Calculated properties

HSE06 hybrid DFT gives TiNbPd₂ in P4/mmm an E_form of -0.4 eV per atom.
MACE-MPA-0 (machine-learned potential) gives Cd₆S₅Se in P-3m1 an E_form of -0.5 eV per atom.
r2SCAN+D3(BJ) gives SrSn₂ in I4₁/amd (remark: doubtful: it includes the strain energy of another functional's geometry) an E_form of -0.5 eV per atom.
PET-MAD-S 1.6 (machine-learned potential) gives Mg2AlSn in I4/mmm an E_form of 0.0 eV per atom.
optPBE-vdW gives W₃Ge₅As in C2 an E_form of 0.3 eV per atom.
DFT (PBEsol) predicts that BaCa₂S₃ in Immm has an E_form of -2.1 eV per atom.
r2SCAN meta-GGA predicts that Sr₄N₂HCl in R-3m has an E_form of -1.2 eV per atom.
optB88-vdW predicts that MoHf₂S₆ in R-3 (remark: doubtful: it includes the strain energy of another functional's geometry) has an E_form of -1.4 eV per atom.
r2SCAN meta-GGA gives TaNb₂Ru₆Pt₃ in C2/m an E_form of -0.5 eV per atom.
PET-OMat-S (machine-learned potential) gives Cu3Sc3SeS5 in P31m an E_form of -1.1 eV per atom.
r2SCAN meta-GGA predicts that NaHHfF₆ in P1 (remark: doubtful: it includes the strain energy of another functional's geometry) has an E_form of -3.3 eV per atom.
r2SCAN meta-GGA predicts that ordered Mg₀.₄Cd₀.₆Te in I-4m2 has an E_form of -0.8 eV per atom.